DFT results

wurtzite gallium mononitride, O interstitial, lowest-energy configuration for each charge state
functional: HSE06
remark: the same atoms are lower as another defect; not checked against measurements
transition level above the valence band top at a hydrostatic volume change of -1.5% (+1/0): 1.120 eV
transition level above the valence band top at a hydrostatic volume change of +1.5% (+1/0): 1.187 eV
transition level above the valence band top at -2% biaxial strain in the (001) plane (+1/0): 0.761 eV
transition level above the valence band top at +2% biaxial strain in the (001) plane (+1/0): 1.139 eV
transition level above the valence band top at -1% strain under uniaxial stress along [100] in the most favourable orientation (+1/0): 1.071 eV
transition level above the valence band top at +1% strain under uniaxial stress along [100] in the most favourable orientation (+1/0): 1.167 eV

theta-TaN (P-6m2)
functional: PBEsol + Boltzmann transport with electron-phonon scattering
remark: the same calculation in r2SCAN missed its lab check on Hall coefficients for a constant mean free path; its Fermi surface is small, so slight doping could change this greatly
ordinary weak-field Hall coefficient at 295 K (negative if electron-like) (field along a): 345 ×10⁻¹⁰ m³/C
ordinary weak-field Hall coefficient at 295 K (negative if electron-like) (field along c): 301 ×10⁻¹⁰ m³/C
ordinary weak-field Hall coefficient at 295 K (negative if electron-like) (averaged over directions): 330 ×10⁻¹⁰ m³/C
phonon-limited Hall mobility at 295 K (from the means over directions): 1300 cm²/(V s)